Computed values

We ran B1WC on Hg8Cd2Se3S5Te2 (space group C2, #5) (remark: doubtful: it includes the strain energy of another functional's geometry) and found that its energy of mixing from CdHg4Se4Te and CdHg4S4Te in the I-4m2 structure is 10.00 meV/atom.